Simulation summary

Calculations on PbZrN₂ (space group I4̄2d, No. 122) (cell parameters taken from BaZrN₂) with r2SCAN yield a theoretical band gap of 1.05 eV.
Calculations on RbYIn₂Br₆ (space group R3, No. 146) ((101̄0) in-plane biaxial strain of -1.6%) with revPBE0 yield a theoretical band gap of 4.87 eV.
With HSE06, we obtain for Bi₂SiN₂O₂ (space group P3̄m1, No. 164) (cell parameters taken from Bi₂CN₂O₂) a theoretical band gap of 1.22 eV.
With r²SCAN+rVV10, we obtain for Sr₃MnFeO₇ (space group I4mm, No. 107) a theoretical band gap of 0.00 eV.
With LAK, we obtain for ScPdSn (space group P6̄2m, No. 189) a theoretical band gap of 0.00 eV.
Calculations on Ag2InCl5 (space group Cmcm) with PBEsol yield a theoretical band gap of 1.07 eV.
Calculations on LiZrCoPb (space group P4₂/mmc, No. 131) with r2SCAN yield a theoretical band gap of 0.00 eV.
With HSE06, we obtain for KBa2O6I (space group R-3) (+0.8% uniaxial strain along [11-20]) (remark: doubtful: the cells may differ in a second way, such as a distortion that only some of them made, so their differences needn't come from the stated change) a theoretical band gap of 4.77 eV.
Calculations on Co₂CrGaO₆ (space group R3, No. 146) ((0001) in-plane biaxial strain of +0.8%) with HSE06 yield a theoretical band gap of 2.83 eV.
With DD-RSH-CAM, we obtain for HfZrS₂Se₂ (space group P3m1, No. 156) a theoretical band gap of 1.44 eV.
Calculations on Ba2BiInS5 (space group Cmc21) with r2SCAN yield a theoretical band gap of 1.85 eV. Experimentally, it has an optical gap of 1.55 eV (powder, 298 K, diffuse reflectance).
With PBEsol+DMFT, we obtain for VSn₂Pt₂S₁₀ (space group P3̄m1, No. 164) a theoretical band gap of 0.00 eV.
Calculations on As2SeS2O2 (space group C2/c) with HSE06+D3(BJ) yield a theoretical band gap of 1.78 eV.
Calculations on Hf₄CrCN₄ (space group I4mm, No. 107) with HSE06 yield a theoretical band gap of 0.00 eV.
Calculations on MgBeMn₂Te₄ (space group Cm, No. 8) (+1.5% [010] uniaxial strain) with PBEsol yield a theoretical band gap of 1.07 eV.
With r²SCAN+rVV10, we obtain for V₅Pd (space group C2/m, No. 12) ((001) in-plane biaxial strain of -2.25%) a theoretical band gap of 0.00 eV.
Calculations on plutonium (space group Fddd, No. 70) with revTPSS yield a theoretical band gap of 0.00 eV. Experimentally, it has a band gap of 0 eV (γ, orthorhombic, metallic, no gap).
With HISS, we obtain for Ag₁₃In₃ (space group Amm2, No. 38) (+1% [100] uniaxial strain) a theoretical band gap of 0.00 eV.
With HSE06, we obtain for NaAgBaCoV₂O₈ (space group P3m1, No. 156) a theoretical band gap of 0.00 eV.
With HSE03, we obtain for copper molybdate (space group Cmcm, No. 63) (+2.4% [100] uniaxial strain) a theoretical band gap of 3.13 eV.
Calculations on MgHfNi₄ (space group F4̄3m, No. 216) ((001) in-plane biaxial strain of -3.6%) with HSE06 yield a theoretical band gap of 0.00 eV.
Calculations on W₂MoSe₆ (space group P6̄m2, No. 187) ((0001) in-plane biaxial strain of -0.75%) with SCAN yield a theoretical band gap of 1.24 eV.
Calculations on CaCoRh4P2 (space group Immm) (on the lattice of SrCoRh4P2) with HSE06 yield a theoretical band gap of 0.00 eV.
With LDA, we obtain for W₃TaS₆Se₂ (space group P3m1, No. 156) a theoretical band gap of 0.00 eV.
With r²SCAN+rVV10, we obtain for Hf₄MnPd₃ (space group P4/mmm, No. 123) a theoretical band gap of 0.00 eV.
Calculations on LaRu₂AsP (space group I4mm, No. 107) with PBEsol+DMFT yield a theoretical band gap of 0.00 eV.
Calculations on HfZr₃Sn₂As₂ (space group P3m1, No. 156) with r²SCAN-L yield a theoretical band gap of 0.00 eV.
With r2SCAN, we obtain for BaPtCdGa₂ (space group I4̄m2, No. 119) (-2.25% [110] uniaxial strain, lateral dimensions fixed) a theoretical band gap of 0.00 eV.
With QSGW, we obtain for KBaP (space group F4̄3m, No. 216) ((110) in-plane biaxial strain of -2.4%) a theoretical band gap of 2.31 eV.
Calculations on C₄H₆N₂Te₂Ge (space group Pmmn, No. 59) (under 3 GPa) with r²SCAN+D3(BJ)-ATM+SOC yield a theoretical band gap of 2.14 eV.
Calculations on CdHg₃STe₃ (space group Amm2, No. 38) (cell parameters taken from MgHg₃STe₃) with SCAN yield a theoretical band gap of 0.00 eV.
Calculations on B2 CoFe ((110) plane strained biaxially by +4.5%, remaining dimensions unchanged) with HSE06 yield a theoretical band gap of 0.00 eV. Measurements on unstrained CoFe (phase not stated) find a band gap of 0 eV (metallic, no gap).